DFT results

triclinic Cs2PbO2 (space group P-1) by r2SCAN+rVV10 => average volume per atom 27.8 Å³ per atom
monoclinic HgPt2I6 (space group P21/c) by HSE06 => calculated min. direct gap 2.45 eV
cubic YCu3Cr4O12 (space group Im-3) by r2SCAN+U => E_form -2.02 eV/atom
triclinic RbTlSn2Se6 (space group P1) by r²SCAN => density 5.03 g/cm^3, energy relative to competing phases 8 meV per atom, energy of cohesion 3.05 eV/atom
rhombohedral La2NiMnO6 (space group R-3), start: r²SCAN by spin-polarised G₀W₀@r2SCAN => G0W0 quasiparticle energy of the lowest unoccupied d level measured from EC (r2SCAN start) 0.00 eV
monoclinic Cu2O(AsO4) (space group C2/m) by r²SCAN => density 4.73 g/cm^3, energy of cohesion 4.02 eV/atom
tetragonal MgPt2Cu (space group P4/mmm) by PBE => average volume per atom 14.8 Å³ per atom
K2RuNbO6 (space group Fmm2) by r²SCAN => average volume per atom 13.3 Å³ per atom